zinc blende copper(I) bromide
functional: HSE06
calculated smallest direct gap: 2.220 eV
experimental value: band gap = 2.94 eV (298 K)

EuPbS2 [R-3m]
functional: r2SCAN
net magnetic moment: 1.75 μB per atom

Cd3B2Ge3C2 [P-6m2], at a pressure of 1.5 GPa
functional: r2SCAN
density of states within about 0.2 eV of the Fermi level: 0.315 states/eV per atom

Ru2FeV [Fm-3m], lattice parameters set to Ru2FeSn values
functional: PET-OMat-S (machine-learned potential)
longitudinal speed of sound in a polycrystal: 5.467 km/s
transverse speed of sound in a polycrystal: 2.843 km/s
elastic Debye temperature: 383.2 K

NaCaAsO4 [Pnma], +4.5% isotropic strain within the (001) plane
functional: PET-OMat-S (machine-learned potential)
remark: without LO-TO splitting
highest zone-center phonon frequency: 819 cm⁻¹

SnSSe, 2D form
functional: HSE06
ionization potential: 6.66 eV

ordered Zn0.75Hg0.25S [P3m1]
functional: PBEsol
hole mass (harmonic mean over directions): 0.407 m_e

SrMg2Bi2 [P-3m1], +2.4% uniaxial strain along [11-20]
functional: LDA
volume: 30.7 Å³ per atom

CoAgCu2 [P4/mmm]
functional: PBE
density of states within about 0.2 eV of the Fermi level: 0.798 states/eV per atom
spin polarisation near the Fermi level: -67.42 %
largest spin moment on one atom: 1.644 μB

cubic perovskite potassium magnesium hydride, -0.75% isotropic strain within the (001) plane
functional: r2SCAN
lowest optical phonon at the zone centre (negative if imaginary): 196.1 cm⁻¹

titanium dioxide(B) [C2/m], +0.8% isotropic strain within the (001) plane
functional: GFN1-xTB (tight binding)
energy relative to the unstrained cell: 1.210 meV/atom
mean in-plane stress, positive in tension: 2.268 GPa

ZnGa2PbO6 [P-6m2]
functional: r2SCAN
remark: doubtful
density of states within about 0.2 eV of the Fermi level: 0.122 states/eV per atom

K3TaO8 [I-42m], -1.5% isotropic strain within the (001) plane
functional: PBEsol
calculated band gap: 3.26 eV

WS3 [P6/mmm]
functional: PBE
volume: 27.9 Å³ per atom

B2 osmium monosilicide
functional: PBE
formation energy: -0.32 eV per atom
experimental value: OsSi (P213): formation enthalpy = -65.2 kJ/mol, or -0.338 eV/atom (298 K)

Ba2TaSnO6 [P4/mmm]
functional: SevenNet-l3i5 (machine-learned potential)
formation energy: -2.54 eV per atom